Computed values

Q: What does PBEsol (partly with r2SCAN force constants) + T-matrix and Boltzmann transport give for substitutional Al on the Si site in 3C-SiC (1E20 defects/cc, defect charge -1, free-carrier scattering off) (remark: the same calculation in r2SCAN missed its lab check on dopants that give free carriers; the defect's scattering is probably a little low)?
A: The lattice thermal conductivity at 200 K is 741 W/(m K), the lattice thermal conductivity at 400 K is 287 W/(m K) and the lattice thermal conductivity at 600 K is 178 W/(m K).

Q: What does HSE06 (partly with r2SCAN force constants) + T-matrix and Boltzmann transport give for Al on Ga's site in zinc-blende GaP (space group F-43m) (neutral, 1e20 defects/cm³) (remark: the same calculation in r2SCAN missed its lab check)?
A: The lattice thermal conductivity at 200 K is 124 W/(m K), the lattice thermal conductivity at 400 K is 62.1 W/(m K) and the lattice thermal conductivity at 600 K is 40.2 W/(m K).

Q: What does HSE06 (partly with r2SCAN force constants) + T-matrix and Boltzmann transport give for substitutional Au on the In site in zincblende InP (space group F-43m) (1E20 defects/cc, defect charge -2, free-carrier scattering off) (remark: the same calculation in r2SCAN missed its lab check on dopants that give free carriers; the defect's scattering is probably a little low)?
A: The lattice thermal conductivity at 200 K is 32.7 W/(m K), the lattice thermal conductivity at 400 K is 19.3 W/(m K) and the lattice thermal conductivity at 600 K is 13.7 W/(m K).

Q: What does r2SCAN + T-matrix and Boltzmann transport give for substitutional Sn on the In site in bixbyite In2O3 (space group Ia-3) (S6 site of the In sublattice, net charge +1, 1x10^20 defects per cm^3, ignoring scattering by free electrons and holes) (remark: this method missed its lab check on dopants that give free carriers; the defect's scattering is probably a little low)?
A: The lattice thermal conductivity at 200 K is 22.9 W/(m K), the lattice thermal conductivity at 400 K is 9.56 W/(m K) and the lattice thermal conductivity at 600 K is 6.30 W/(m K).

Q: What does PBEsol (partly with r2SCAN force constants) + T-matrix and Boltzmann transport give for a Ni interstitial in zincblende Ge0.5Si0.5 (ordered approximant, 1×10²⁶ neutral defects/m³) (remark: the same calculation in r2SCAN missed its lab check; the real, disordered material conducts heat much less well; rough, as an atom is too loosely held to be harmonic)?
A: The lattice thermal conductivity at 200 K is 69.0 W/(m K), the lattice thermal conductivity at 400 K is 38.1 W/(m K) and the lattice thermal conductivity at 600 K is 27.6 W/(m K).

Q: What does HSE06 (partly with r2SCAN force constants) + T-matrix and Boltzmann transport give for substitutional Be on the Al site in wurtzite AlN (direction-averaged, q = -1, n_def = 1e20 cm⁻³, carrier-phonon scattering not included) (remark: the same calculation in r2SCAN missed its lab check on dopants that give free carriers; the defect's scattering is probably a little low)?
A: The lattice thermal conductivity at 200 K is 469 W/(m K), the lattice thermal conductivity at 400 K is 180 W/(m K) and the lattice thermal conductivity at 600 K is 113 W/(m K).

Q: What does PBEsol (partly with r2SCAN force constants) + T-matrix and Boltzmann transport give for Pb on Ga's site in wurtzite GaN (space group P63mc) (charge +1, no free-carrier scattering, 1e20 defects/cm³, averaged over directions) (remark: the same calculation in r2SCAN missed its lab check on dopants that give free carriers; the defect's scattering is probably a little low; from a small supercell, whose images affect the defect strongly)?
A: The lattice thermal conductivity at 200 K is 127 W/(m K), the lattice thermal conductivity at 400 K is 77.1 W/(m K) and the lattice thermal conductivity at 600 K is 56.7 W/(m K).

Task: estimate the PBEsol (partly with r2SCAN force constants) + T-matrix and Boltzmann transport result for Bi on Ga's site in zinc-blende GaAs (space group F-43m) (neutral, 1e20 defects/cm³) (remark: the same calculation in r2SCAN missed its lab check; from a small supercell, whose images affect the defect strongly).
Answer: lattice thermal conductivity at 200 K 22.3 W/(m K), lattice thermal conductivity at 400 K 13.1 W/(m K) and lattice thermal conductivity at 600 K 9.36 W/(m K)

Task: estimate the PBEsol (partly with r2SCAN force constants) + T-matrix and Boltzmann transport result for a Cu interstitial in β-Ga2O3 (direction-averaged, q = +1, n_def = 1e20 cm⁻³, carrier-phonon scattering not included) (remark: the same calculation in r2SCAN missed its lab check on dopants that give free carriers; the defect's scattering is probably a little low).
Answer: lattice thermal conductivity at 200 K 21.6 W/(m K), lattice thermal conductivity at 400 K 10.7 W/(m K) and lattice thermal conductivity at 600 K 7.19 W/(m K)

Q: What does PBEsol (partly with r2SCAN force constants) + T-matrix and Boltzmann transport give for Mn on Mg's site in MgO (space group Fm-3m) (neutral, 5 unpaired electrons, 1e20 defects/cm³) (remark: the same calculation in r2SCAN missed its lab check; leaves out scattering by the defect's spin or reorientation)?
A: The lattice thermal conductivity at 200 K is 69.1 W/(m K), the lattice thermal conductivity at 400 K is 34.4 W/(m K) and the lattice thermal conductivity at 600 K is 22.0 W/(m K).

Q: What does r2SCAN + T-matrix and Boltzmann transport give for Au at a substitutional site in cubic diamond (C) (q = -1, S = 2/2, without phonon–carrier scattering, n_def = 1×10²⁰ cm⁻³) (remark: this method missed its lab check on dopants that give free carriers; leaves out scattering by the defect's spin or reorientation; rough, as its spin state depends on the k-points)?
A: The lattice thermal conductivity at 200 K is 261 W/(m K), the lattice thermal conductivity at 400 K is 312 W/(m K) and the lattice thermal conductivity at 600 K is 314 W/(m K).

Q: What does r2SCAN + T-matrix and Boltzmann transport give for V on Al's site in zinc-blende AlAs (space group F-43m) (neutral, 2 unpaired electrons, 1e20 defects/cm³) (remark: this method missed its lab check; leaves out scattering by the defect's spin or reorientation)?
A: The lattice thermal conductivity at 200 K is 81.4 W/(m K), the lattice thermal conductivity at 400 K is 44.1 W/(m K) and the lattice thermal conductivity at 600 K is 29.9 W/(m K).

Task: estimate the HSE06 (partly with r2SCAN force constants) + T-matrix and Boltzmann transport result for substitutional Sb on the Be site in wurtzite BeO (space group P63mc) (direction-averaged, q = +1, n_def = 1e20 cm⁻³, carrier-phonon scattering not included) (remark: the same calculation in r2SCAN missed its lab check on dopants that give free carriers; the defect's scattering is probably a little low).
Answer: lattice thermal conductivity at 200 K 118 W/(m K), lattice thermal conductivity at 400 K 105 W/(m K) and lattice thermal conductivity at 600 K 83.0 W/(m K)

Task: estimate the HSE06 (partly with r2SCAN force constants) + T-matrix and Boltzmann transport result for Y on In's site in ZnInGaO4 (space group R3m) (ordered model, neutral, 1e20 defects/cm³, averaged over directions) (remark: the same calculation in r2SCAN missed its lab check; the real, disordered material conducts heat much less well).
Answer: lattice thermal conductivity at 200 K 43.0 W/(m K), lattice thermal conductivity at 400 K 17.4 W/(m K) and lattice thermal conductivity at 600 K 10.9 W/(m K)

Q: What does HSE06 (partly with r2SCAN force constants) + T-matrix and Boltzmann transport give for substitutional S on the P site in zincblende AlP (1E20 defects/cc, defect charge +1, free-carrier scattering off) (remark: the same calculation in r2SCAN missed its lab check on dopants that give free carriers; the defect's scattering is probably a little low)?
A: The lattice thermal conductivity at 200 K is 169 W/(m K), the lattice thermal conductivity at 400 K is 68.2 W/(m K) and the lattice thermal conductivity at 600 K is 42.1 W/(m K).

Q: What does HSE06 (partly with r2SCAN force constants) + T-matrix and Boltzmann transport give for substitutional Mg on the Zn site in zincblende ZnSe (neutral, defect concentration 1 × 10²⁰ cm⁻³) (remark: the same calculation in r2SCAN missed its lab check)?
A: The lattice thermal conductivity at 200 K is 25.0 W/(m K), the lattice thermal conductivity at 400 K is 11.7 W/(m K) and the lattice thermal conductivity at 600 K is 7.26 W/(m K).

Q: What does r2SCAN + T-matrix and Boltzmann transport give for substitutional P on the B site in c-BAs (neutral, defect concentration 1 × 10²⁰ cm⁻³) (remark: this method missed its lab check; rough, as its electronic state depends on the k-points)?
A: The lattice thermal conductivity at 200 K is 112 W/(m K), the lattice thermal conductivity at 400 K is 87.5 W/(m K) and the lattice thermal conductivity at 600 K is 74.7 W/(m K).

Task: estimate the r2SCAN + T-matrix and Boltzmann transport result for a Ni interstitial in Si-I (neutral, defect concentration 1 × 10²⁰ cm⁻³) (remark: this method missed its lab check; rough, as an atom is too loosely held to be harmonic).
Answer: lattice thermal conductivity at 200 K 112 W/(m K), lattice thermal conductivity at 400 K 61.5 W/(m K) and lattice thermal conductivity at 600 K 43.6 W/(m K)

Task: estimate the r2SCAN + T-matrix and Boltzmann transport result for substitutional Pt on the Si site in β-Si3N4 (q = -4, Pt relaxed off-site, no electron–phonon scattering, defect density 1e20 cm⁻³, isotropic average) (remark: this method missed its lab check on dopants that give free carriers; the defect's scattering is probably a little low; this method makes the pure crystal's conductivity far too high).
Answer: lattice thermal conductivity at 200 K 53.2 W/(m K), lattice thermal conductivity at 400 K 37.7 W/(m K) and lattice thermal conductivity at 600 K 30.4 W/(m K)

Task: estimate the HSE06 (partly with r2SCAN force constants) + T-matrix and Boltzmann transport result for substitutional Zr on the B site in BN (space group F-43m) (1E20 defects/cc, defect charge +1, free-carrier scattering off) (remark: the same calculation in r2SCAN missed its lab check on dopants that give free carriers; the defect's scattering is probably a little low; from a small supercell, whose images affect the defect strongly).
Answer: lattice thermal conductivity at 200 K 343 W/(m K), lattice thermal conductivity at 400 K 277 W/(m K) and lattice thermal conductivity at 600 K 250 W/(m K)

Task: estimate the PBEsol (partly with r2SCAN force constants) + T-matrix and Boltzmann transport result for interstitial Cu in alpha-Al2O3 (space group R-3c) (charge +1, no free-carrier scattering, 1e20 defects/cm³, averaged over directions) (remark: the same calculation in r2SCAN missed its lab check on dopants that give free carriers; the defect's scattering is probably a little low; rough, as an atom is too loosely held to be harmonic).
Answer: lattice thermal conductivity at 200 K 48.4 W/(m K), lattice thermal conductivity at 400 K 21.2 W/(m K) and lattice thermal conductivity at 600 K 14.3 W/(m K)

Task: estimate the r2SCAN + T-matrix and Boltzmann transport result for a H interstitial in diamond-cubic Ge (space group Fd-3m) (1E20 defects/cc, defect charge +1, free-carrier scattering off) (remark: this method missed its lab check on dopants that give free carriers; rough, as an atom is too loosely held to be harmonic).
Answer: lattice thermal conductivity at 200 K 79.2 W/(m K), lattice thermal conductivity at 400 K 39.2 W/(m K) and lattice thermal conductivity at 600 K 25.8 W/(m K)